Computed values

Formula & Space group & System & Method & Remark & Result \\
\hline
TiNb2As & I-4, no. 82 & (110) face, 14.4 Å film & DFT (PBEsol) & - & density of states within about 0.2 eV of the Fermi energy 0.891 states/eV per atom \\
Mg3Cd4Se2Te5 & P1, no. 1 & substitutional Hg on the Cd site (HgCd) (site 1 of 4), 1 in 8 & AM05 & doubtful: it includes the strain energy of another functional's geometry & substitution energy E_sub 0.2 eV \\
CoPtNiSi3 & R3m, no. 160 & (11-20) face, 5.6 Å film & hybrid DFT (HSE06) & doubtful: it includes the strain energy of another functional's geometry & surface energy σ 1.7 J/m^2 \\
WReS4 & P-1 & sheet, 2 layers & r2SCAN+D3(BJ) & - & EA 5.8 eV \\
Hf3PTe3 & P21/m, no. 11 & (010) face, 7.6 Å film & r2SCAN+SOC & doubtful & density of states within about 0.2 eV of the Fermi energy 0.434 states/eV per atom \\
TiS3 & P21/m, no. 11 & substitutional Zn on the Ti site (ZnTi), 1 in 8 & DFT (LDA) & - & theoretical ε(lowest unoccupied) − ε(highest occupied) 0.000 eV \\
AgAs2 & P21/c, no. 14 & (001) face, 15.4 Å film & DFT (PBEsol) & - & work function Φ 4.8 eV \\
Ti2Pd2Ni2InAl & P-4m2, no. 115 & - & vdW-DF-cx & - & density of states within about 0.4 eV of the Fermi energy 0.784 states/eV per atom \\
Y3Co2Ni & P4/mmm, no. 123 & - & HSE12s & - & density of states within about 0.2 eV of the Fermi energy 0.451 states/eV per atom; spin polarization ratio near the Fermi energy 24.77 %; maximum atom-resolved spin moment 1.658 μB \\
L10 CoPt & P4/mmm & Pb substituting for Co, 1 in 16 & MACE-MPA-0 (machine-learned potential) & - & substitution energy E_sub 1.4 eV \\
Ta2Si & I4/mcm & In substituting for Si, 1 in 8 & hybrid DFT (HSE06) & - & density of states within about 0.4 eV of the Fermi energy 0.448 states/eV per atom \\
Sc2MnS4 & Fd-3m, no. 227 & neutral antisite Mn on the Sc sublattice (MnSc), 28-atom cell & DFT (r2SCAN) & not the ground state & total spin moment m_s of the cell 24 μB; maximum atom-resolved spin moment 4.367 μB \\